Computed values

We ran rev-vdW-DF2//r2SCAN+rVV10 on the reaction HfCl4 → HfCl3* + Cl* at a full inhibitor layer of ethanethiol (bound by EtSH → C2H5S* + ½ H2; 6.3 per nm²) on bare Ru(0001) (1.57 nm² cell) (remark: not checked against measurements; the inhibitors move aside, over an unknown barrier) and found that its energy change of reaction from isolated reactants to adsorbed products is 1.24 eV. We ran rev-vdW-DF2 on SiHF3* → SiF3* + H* on Mo(111) (remark: not checked against measurements) and found that its reaction energy E_rxn, non-interacting separate adsorbates is -1.92 eV.